DFT results

DFT-r2SCAN run on GaN, Sc_Ga-Si_Ga pair, charge +1, C1 symmetry, local vibrational mode: the 4th highest of 7, mainly a stretch of N-Si (remark: may lie within the host's longitudinal optical band) finished: mode kinetic energy fraction on N at 1.79 Å from the defect's Si = 0.48, fraction of the mode's kinetic energy localized on the defect's Si atom = 0.18
DFT-r2SCAN run on rutile O2Sn, In_Sn-N_O pair, charge +4, C1 symmetry, local vibrational mode: the 4th highest of 4, in a phonon gap (remark: may lie within the host's longitudinal optical band) finished: mode kinetic energy fraction on O at 1.28 Å from the defect's N = 0.28, fraction of the mode's kinetic energy localized on the defect's N atom = 0.20, kinetic energy fraction of the mode localized on an O atom near the defect = 0.18, mode kinetic energy fraction on O at 1.26 Å from the defect's N = 0.10
DFT-r2SCAN run on zinc-blende InP (F-43m), S on P's site next to interstitial H, charge 0, C3v symmetry, local vibrational mode: the 2nd highest of 4 found about its light atoms, a bend or wag of H across its bond to In, 2-fold degenerate (remark: the structure may be metastable in r2SCAN) finished: fraction of the mode's kinetic energy localized on the defect's H atom = 0.97
DFT-r2SCAN run on 4H-CSi, Cl_C-P_C pair, 4H polytype, charge 0, Cs symmetry, local vibrational mode: the highest of 3, mainly a stretch of Si-P, in a phonon gap finished: fraction of the mode's kinetic energy localized on the defect's P atom = 0.23, fraction of the mode's kinetic energy on a nearby C atom (larger contribution of 2 such atoms) = 0.20, fraction of the mode's kinetic energy on a Si atom 2.09 Å from the defect's P atom = 0.18, modal KE fraction (nearby C, lower value of 2) = 0.11, fraction of the mode's kinetic energy on a Si atom 2.15 Å from the defect's P atom = 0.02, fraction of the mode's kinetic energy on a Si atom 2.12 Å from the defect's P atom = 0.02